Simulation summary

r²SCAN+rVV10 run on tetragonal Fe7Al (space group I4/mmm, #139) finished: mean energy of a set of vacancies = 2.03 eV
r2SCAN run on hexagonal UCoGa (space group P-62m, #189) finished: mean energy of a set of vacancies = 1.98 eV